HSE06 + spin-orbit coupling predicts that holes in Lu2O3 (R-3c) has a Seebeck coefficient at 300 K (doping 1e+18 per cm³) of 818 μV/K, a Seebeck coefficient at 300 K (doping 1e+19 per cm³) of 620 μV/K, a Seebeck coefficient at 300 K (doping 1e+20 per cm³) of 422 μV/K and a Seebeck coefficient at 300 K (doping 1e+21 per cm³) of 231 μV/K.

HSE06 + spin-orbit coupling gives holes in SnAs₄Se₇ (P-3m1) a Seebeck coefficient at 300 K (doping 1e+21 per cm³) of 44 μV/K.

HSE06 + spin-orbit coupling predicts that holes in vacancy-ordered double perovskite Cs2PtBr6 (Fm-3m) has a Seebeck coefficient at 300 K (doping 1e+18 per cm³) of 639 μV/K, a Seebeck coefficient at 300 K (doping 1e+19 per cm³) of 442 μV/K, a Seebeck coefficient at 300 K (doping 1e+20 per cm³) of 255 μV/K and a Seebeck coefficient at 300 K (doping 1e+21 per cm³) of 118 μV/K.

HSE06 + spin-orbit coupling gives holes in PtS-type platinum(II) oxide a Seebeck coefficient at 300 K (doping 1e+18 per cm³) of 397 μV/K, a Seebeck coefficient at 300 K (doping 1e+19 per cm³) of 209 μV/K, a Seebeck coefficient at 300 K (doping 1e+20 per cm³) of 82 μV/K and a Seebeck coefficient at 300 K (doping 1e+21 per cm³) of 54 μV/K.